DFT results

Crystal; Space group; Case; Functional; Remark; Result
Ba2TiSnO6; P4/mmm; -; r2SCAN; -; cell volume per atom 13 Å³ per atom
Pb3CdSe4; I4/mmm; -; LAK; -; direction-averaged hole mass m_h (harmonic mean) 0.171 m0
Al3Te2Se2; C2/m; -; PBEsol; without LO-TO splitting; highest Γ-point phonon frequency 331 cm-1
C22H12S2; P21; under 2 GPa pressure; rMS-RPBEl; -; direction-averaged hole mass m_h (harmonic mean) 2.080 m0
Co3Si; Pm-3m; -; HSE06; -; "DOS within ~0.2 eV of E_F 0.274 states/eV per atom; spin polarization near the Fermi level -5.82 %; polycrystalline shear modulus in the Voigt-Reuss-Hill approximation 82.80 GPa; Young's modulus (Voigt–Reuss–Hill average) 214.5 GPa; elastic constant C11 227.8 GPa; elastic constant C12 148.3 GPa"
LuAu3As2; C2/m; at the lattice parameters of LaAu3As2; r2SCAN; -; calculated electronic band gap 0.0 eV
CsRbRuCl4Br2; I-4m2; -; MS-PBEl; -; magnetic moment per atom 0.2 μ_B/atom
KBaHgSb; P-43m; -; LDA; -; direction-averaged hole mass m_h (harmonic mean) 0.294 m0
Al7AsSb6; I-4m2; -; PBEsol; -; "elastic constant C33 82.38 GPa; elastic constant C44 38.09 GPa; Poisson's ratio (Hill) 0.272; theoretical Vickers hardness (H_v, empirical model) 4.532 GPa; longitudinal wave velocity of the polycrystalline aggregate 4.788 km s⁻¹; transverse elastic wave velocity in the polycrystal 2.679 km s⁻¹"
MgV2O4; I41/amd; -; PBEsol; -; magnetic moment per atom 0.0 μ_B/atom
BaMnZnF6; P312; -; mBEEF; -; magnetic moment per atom 0.6 μ_B/atom
Ga2SbB2As5; Imm2; -; r2SCAN; -; cell volume per atom 20 Å³ per atom